crystal & space group & system & method & remark & substitution energy E_sub [eV] \\
\hline
BaNiO3 & P63mc, #186 & Be incorporated on the Ni sublattice (Be_{Ni}), 1-in-6 replacement & DFT (PBEsol) & - & -0.66 \\
rock salt ScN & - & Ca incorporated on the Sc sublattice (Ca_{Sc}), 1-in-27 replacement & r2SCAN+SOC & - & 3.67 \\
ordered Hf0.5Zr0.5STe & - & Ti incorporated on the Hf sublattice (Ti_{Hf}) in a sheet, 1-in-6 replacement & PET-OMat-S (machine-learned potential) & - & 0.61 \\
Sc2SbTe & R-3m & Zr substituting for Sc, 1 in 14 & mBEEF & doubtful: it includes the strain energy of another functional's geometry & 1.06 \\
Au4In7Bi & P-43m, #215 & Sn incorporated on the Bi sublattice (Sn_{Bi}), 1-in-4 replacement & DFT (r2SCAN) & doubtful & -0.24 \\
atokite (Pd3Sn) & - & Ca incorporated on the Sn sublattice (Ca_{Sn}), 1-in-8 replacement & hybrid DFT (HSE06) & doubtful: it includes the strain energy of another functional's geometry & 0.04 \\
SrPd12 & Immm, #71 & Cd incorporated on the Pd sublattice (Cd_{Pd}) (site 2 of 3), 1-in-24 replacement & DFT (r2SCAN) & - & -1.38 \\
MoSn2 & I4/mcm, #140 & Cd incorporated on the Sn sublattice (Cd_{Sn}), 1-in-16 replacement & rSCAN & doubtful: it includes the strain energy of another functional's geometry & 0.89 \\
SnTe2 & Pa-3 & I substituting for Te, 1 in 16 & DFT (r2SCAN) & - & -0.69 \\
Cs3HSe2O8 phase III & - & K incorporated on the Cs sublattice (K_{Cs}) (9-fold site), 1-in-6 replacement & hybrid DFT (HSE06) & doubtful: the cells may differ in a second way, such as a distortion that only some of them made, so their differences needn't come from the stated change & 0.11 \\
Ba2CaMg3 & P4/mmm, #123 & Sr incorporated on the Ca sublattice (Sr_{Ca}), 1-in-4 replacement & rMS-RPBEl & - & 0.03 \\
Pd5CuAs & P4/mmm, #123 & Ge incorporated on the As sublattice (Ge_{As}), 1-in-4 replacement & hybrid DFT (HSE06) & - & -0.01 \\
In2Al5As5Sb2 & Cm, #8 & Pb incorporated on the In sublattice (Pb_{In}) (site 2 of 2), 1-in-6 replacement & DFT (r2SCAN) & doubtful & 1.45 \\
CaLa2Ni4Ga2 & C2/m, #12 & Cu incorporated on the Ni sublattice (Cu_{Ni}) (4-fold site), 1-in-12 replacement & SOGGA & doubtful: it includes the strain energy of another functional's geometry & 0.30 \\
ScRh6Ga5 & C2/m, #12 & Zn incorporated on the Ga sublattice (Zn_{Ga}) (site 3 of 3), 1-in-15 replacement & DFT (r2SCAN) & - & -0.02 \\
TiWCo3Al3 & P-4m2, #115 & Hf incorporated on the W sublattice (Hf_{W}), 1-in-4 replacement & MS0 & doubtful: it includes the strain energy of another functional's geometry & -0.67 \\
SnAl4O7 & Pmn21, #31 & P incorporated on the O sublattice (P_{O}) (site 4 of 4), 1-in-28 replacement & hybrid DFT (HSE06) & - & 7.17 \\
La12InSn3 & P4/mmm, #123 & Ga incorporated on the Sn sublattice (Ga_{Sn}) (site 1 of 2), 1-in-6 replacement & DFT (PBEsol) & - & 0.97 \\
Zr4Ta2C5 & C2/m & N substituting for C (site 2 of 3), 1 in 15 & hybrid DFT (HSE06) & - & -1.38 \\
Ag5Cu & P-3m1 & Li substituting for Cu, 1 in 4 & TM & doubtful: it includes the strain energy of another functional's geometry & -0.53 \\
Al3B2P4As & Cm, #8 & Ge incorporated on the Al sublattice (Ge_{Al}) (next to 1 As and 3 P), 1-in-21 replacement & DFT (r2SCAN) & doubtful & 1.95 \\
Pb4Sn3S4Se3 & Cm, #8 & As incorporated on the Se sublattice (As_{Se}) (site 1 of 3), 1-in-9 replacement & DFT (r2SCAN) & doubtful: it includes the strain energy of another functional's geometry & 1.34 \\
Cs2KRhF6 & Fm-3m & Ba substituting for K, 1 in 4 & DFT (PBEsol) & - & -1.03 \\
rhombohedral BaBiO3 & R-3 & Hf substituting for Ba, 1 in 8 & DFT (r2SCAN) & doubtful & -1.47 \\
corundum-type Ti2O3 & R-3c, #167 & Si incorporated on the O sublattice (Si_{O}), 1-in-24 replacement & DFT (PBEsol) & - & 8.73 \\
L10 NbIr & - & Cr incorporated on the Nb sublattice (Cr_{Nb}), 1-in-16 replacement & PET-OMat-S (machine-learned potential) & - & 0.60 \\
Cs2AuBi & Cmcm, #63 & P incorporated on the Bi sublattice (P_{Bi}), 1-in-8 replacement & PET-OMat-S (machine-learned potential) & - & -0.05 \\
thortveitite-type In2Si2O7 & - & Pd incorporated on the In sublattice (Pd_{In}), 1-in-6 replacement & DFT (LDA) & doubtful: it includes the strain energy of another functional's geometry & 4.70 \\
In2GaP2Sb & Imm2, #44 & Ge incorporated on the Ga sublattice (Ge_{Ga}), 1-in-5 replacement & hybrid DFT (HSE06) & - & 1.73 \\
TiRh3 & Pm-3m, #221 & Mg incorporated on the Rh sublattice (Mg_{Rh}), 1-in-24 replacement & DFT (PBEsol) & - & 0.55 \\
TiIrGe & P-62c, #190 & Sb incorporated on the Ge sublattice (Sb_{Ge}), 1-in-12 replacement & hybrid DFT (HSE06) & - & 0.52 \\
Sc2S3 & Fddd, #70 & Ni incorporated on the Sc sublattice (Ni_{Sc}) (site 2 of 2), 1-in-16 replacement & SevenNet-l3i5 (machine-learned potential) & - & 5.46 \\